{"formula": "In2B2PAs3", "sg": "Cm", "case": "(010) surface, 7.5 Å film", "xc": "DFT-LDA", "CBM depth below vacuum [eV]": 4.22}
{"formula": "ordered In0.2Al0.8P0.4As0.6", "sg": "Imm2, orthorhombic", "case": "(100) surface plane, slab thickness = 6.0 Å", "xc": "MS2", "CBM depth below vacuum [eV]": 4.96}
{"formula": "Na2HfI6", "sg": "R-3, rhombohedral", "case": "two-dimensional structure, 3-layer", "xc": "r²SCAN+D3(BJ)", "CBM depth below vacuum [eV]": 4.03}
{"formula": "Cs2CuAuCl2Br4", "sg": "I4/mmm", "case": "(100) surface, 3.7 Å film", "xc": "HSE06 hybrid DFT", "CBM depth below vacuum [eV]": 4.72}
{"formula": "CdGaAsS", "sg": "R3m", "case": "(11-20) surface, 8.1 Å film", "xc": "HSE06 hybrid DFT", "CBM depth below vacuum [eV]": 3.64}
{"formula": "LuBiO4", "sg": "P2_1/c, monoclinic", "case": "(001) surface plane, slab thickness = 7.6 Å", "xc": "HSE06 hybrid DFT", "CBM depth below vacuum [eV]": 5.54}
{"formula": "ordered Cs0.8K0.2H", "case": "(11-20)-oriented film, thickness: approx. 9 Å, indexing: ordered cell", "xc": "HSEsol", "CBM depth below vacuum [eV]": 0.66}
{"formula": "In2GaAs3", "sg": "Cmc21", "case": "(100) surface, 4.1 Å film", "xc": "DFT (PBEsol)", "CBM depth below vacuum [eV]": 3.55}
{"formula": "RbMgAgTe2", "sg": "I-4m2, tetragonal", "case": "(100) surface plane, slab thickness = 11.2 Å", "xc": "HISS+SOC", "CBM depth below vacuum [eV]": 2.82}
{"formula": "PbHg4Se5", "sg": "Imm2", "case": "(100) surface, 6.6 Å film", "xc": "r2SCAN meta-GGA", "CBM depth below vacuum [eV]": 4.29}
{"formula": "TiPtSe4", "sg": "C2/m, monoclinic", "case": "two-dimensional structure, 2-layer", "xc": "rVV10", "CBM depth below vacuum [eV]": 5.08}
{"formula": "LiCdI3", "sg": "C2/m", "case": "sheet, 2 layers", "xc": "r²SCAN+D3(BJ)", "CBM depth below vacuum [eV]": 3.40}